Computed values

PBE0-D3(BJ)//ωB97X-D3(BJ) gives the gas-phase oxidative addition CuCl + CH3OH → CuH(CH3O)Cl (remark: the same calculation in ωB97M-V missed its lab check on activation energies) an activation enthalpy at 298 K relative to the separated reactants on the triplet surface of 244.8 kJ mol⁻¹.

r2SCAN+rVV10//rev-vdW-DF2 gives the reaction 1/2 [IrCl3]2(g) + 1/2 B2H6(g) → Ir(s) + BCl3(g) + 3/2 H2(g) (remark: this method missed its lab check, putting depositions too far uphill) a ZPE-uncorrected reaction energy (electronic energies only) of -3.35 eV, a reaction Gibbs energy at 200 °C with all gaseous species at partial pressures of 1 bar of -4.36 eV, a reaction Gibbs energy at 300 °C with all gaseous species at partial pressures of 1 bar of -4.52 eV and a reaction Gibbs energy at 400 °C with all gaseous species at partial pressures of 1 bar of -4.70 eV.

r²SCAN gives an In atom (bonded to 5 O at 2.05 to 2.13 Å) in amorphous In-Ga-Zn oxide (In:Ga:Zn = 1:1:2) (defect-free, quenched sample 5) (remark: such values missed their lab check, which had only other elements; a learned potential made the glass) a ¹¹⁵In quadrupolar coupling constant C_Q of -188 MHz and a quadrupolar asymmetry parameter ηQ of 0.49.

HSE gives interstitial H in a stack of monoclinic HfO2(010) sandwiched between Mo(110) electrodes (separation of 1.2 Å from the electrode's top atomic plane facing interface 1, areal concentration 9.4×10¹³ cm⁻²) (remark: one site in one model; only its sign was checked against measurements) a shift of the metal/oxide barrier for electrons (positive toward higher effective work function) of 0.00 eV.

RPBE//rev-vdW-DF2 gives the reaction CHCHCHCHCCH* + O* → CHCCHCHCCH* + OH* on Mo(111) a transition-state energy relative to the separately adsorbed reactants of 1.32 eV.

RPBE//r2SCAN+rVV10 gives the etch step (*O)3SiF + ClF3(g) → (*O)2SiF2 + *OClF2 (ClF3 breaking the Si-O back bond) on amorphous SiO2 with a surface OH concentration of 4.1 × 10¹⁴ cm⁻² (reacting Si: initial d(Si-F) = 1.59 Å, d(Si-O) = 1.60, 1.61, 1.63 Å, 1.63 Å bond broken, 1.45 nm² supercell) (remark: not checked against measurements; one patch of a glass that a learned potential made; one site of one small amorphous model; the reference surface relaxed to a lower form; the surface is metastable, as it has a lower form) an adsorption energy E_ads before reaction (negative = exothermic) of 0.33 eV and a relative energy of the product (separated reactants = 0) of -0.67 eV.

r²SCAN predicts that an In atom (bonded to 5 O; 2.56 Å from the defect) at interstitial H (charge +1; as a hydroxyl; nearest metals In at 2.5 Å, In at 2.6 Å, In at 2.7 Å, In at 2.7 Å and In at 3.0 Å) in amorphous oxide with a metal composition of In:Ga:Zn = 5:1:3 (remark: not checked against measurements; a learned potential made the glass; without the cell's charged background, about 0.2 eV higher per unit of positive charge; with the core hole its sign may differ) has an initial-state contribution to the In 1s binding energy shift from the average over In atoms in the defect-free film of 0.50 eV and a ΔEB(In 1s, initial state) with respect to the same site in the defect-free cell of 0.02 eV.

LAK ΔSCF on r2SCAN geometries gives a Ga atom (neighbours O at 1.83, 1.87 and 1.95 Å; H at 1.53 Å; nearest metal Zn at 2.78 Å; 1.53 Å from the defect) at an O vacancy holding one H (charge -1; as H on metal; the missing O was bonded to 1 Ga and 2 Zn; nearest metals Zn at 1.6 Å, Ga at 1.6 Å, Zn at 2.2 Å, Zn at 2.6 Å and In at 3.3 Å) in amorphous oxide with a metal composition of In:Ga:Zn = 2:1:1 (remark: not checked against measurements; a learned potential made the glass; the structure isn't a minimum in HSE06; it may ionize in a larger cell; metals trap two of the electrons, and in HSE06 such forms are almost never as stable as charge +1; without the cell's charged background, about 0.2 eV higher per unit of positive charge) a Ga 2p XPS binding energy shift vs. the mean over Ga atoms in the defect-free film of 0.20 eV.

LAK on r2SCAN geometries gives an In atom (bonded to 6 O at 2.06 to 2.28 Å) in a-In-Ga-O (cation ratio In:Ga = 3:1) (sample 2, generated by quenching, no defect introduced) (remark: such values missed their lab check, which had only other elements; a learned potential made the glass; the sign means little, as η is near 1) a ¹¹⁵In quadrupolar coupling constant C_Q of -220 MHz.

HSE06-D3(BJ)//r2SCAN+rVV10 gives the reaction O-H* + HfBr4 → O-HfBr3* + HBr (first ligand exchange) on hydroxylated monoclinic HfO2(-111) with 2.3×10¹⁴ cm⁻² terminal and 2.3×10¹⁴ cm⁻² bridging OH groups (surface cell area 1.31 nm²) (remark: r2SCAN+rVV10 missed its lab check on barriers; a lower path may exist; other bonds change too) a surface reaction barrier from the adsorbed reactant, E_act of 0.80 eV, a TS energy vs. separated reactants of -2.39 eV, a backward barrier from an intermediate of 1.16 eV and an effective energy barrier including the desorption step (largest climb from any state to any later state) of 1.37 eV.

HSE gives Cl on O's site next to a vacancy of O in monoclinic ZrO2 (P21/c) (charge -2, spin 1/2, on the O site with 4 Zr at a mean 2.21 Å and the O site with 3 Zr at a mean 2.09 Å, about C1 symmetry, nucleus: Zr with 6 O at 2.10 to 2.30 Å, with the most spin) (remark: hardly checked against measurements for such a metal; much of the isotropic part may be the PAW potential's error; the isotropic part is numerically unsure by about 3 MHz; the orbital term is left out, and may be large; the isotropic part lacks core polarization) a ⁹¹Zr hyperfine interaction tensor eigenvalue closest to zero of 18.2 MHz, an intermediate-magnitude principal value of the ⁹¹Zr hyperfine tensor of 24.6 MHz and a ⁹¹Zr principal hyperfine coupling constant of largest magnitude of 41.3 MHz.

RPA@PBEsol//r2SCAN+rVV10 predicts that HfCl4 adsorbed on 4H-SiC(000-1), with one H on each top C atom (coverage 1.02 per nm², intact) (remark: not checked against measurements) has an adsorbate binding energy Eb (more negative = stronger binding) of -0.30 eV.